r2SCAN+rVV10 predicts that Sm3Ni6Sb5 (P21/m) has a modulus of rigidity of 39 GPa and an E of 105 GPa.

r2SCAN+U gives triclinic Al$_{6}$Ni$_{7}$SrO$_{18}$ (P$\bar{1}$) a modulus of rigidity of 108 GPa and an E of 271 GPa.

r2SCAN+U gives tetragonal PdNiZnO$_{4}$ (P4$_{1}$22) a modulus of rigidity of 63 GPa and an E of 169 GPa.

r2SCAN meta-GGA gives orthorhombic AlBiBa$_{2}$Te$_{5}$ (Pnma) a modulus of rigidity of 13 GPa and an E of 34 GPa.

DFT (PBEsol) predicts that rhombohedral Ti$_{4}$AlSi$_{2}$N$_{8}$ (R3m) has a modulus of rigidity of 95 GPa and an E of 227 GPa.

r2SCAN meta-GGA predicts that cubic GeSe (P2$_{1}$3) has a modulus of rigidity of 14 GPa and an E of 33 GPa.

r2SCAN meta-GGA gives orthorhombic CdMg$_{4}$S$_{5}$ (Cmc2$_{1}$) a modulus of rigidity of 20 GPa and an E of 54 GPa.

r2SCAN meta-GGA gives trigonal Ta$_{13}$HfC$_{7}$ (P3) a modulus of rigidity of 156 GPa and an E of 392 GPa.

r2SCAN+rVV10 gives trigonal SnBiTe (P$\bar{3}$m1) a modulus of rigidity of 16 GPa and an E of 42 GPa.

r2SCAN meta-GGA gives NH4In4I5 (P-4) a modulus of rigidity of 5 GPa and an E of 14 GPa.

r2SCAN meta-GGA predicts that hexagonal GaYO$_{3}$ (P6$_{3}$cm) has a modulus of rigidity of 80 GPa and an E of 208 GPa.

r2SCAN meta-GGA predicts that tetragonal Fe$_{5}$Co$_{2}$S$_{8}$ (P$\bar{4}$2m) has a modulus of rigidity of 23 GPa and an E of 59 GPa.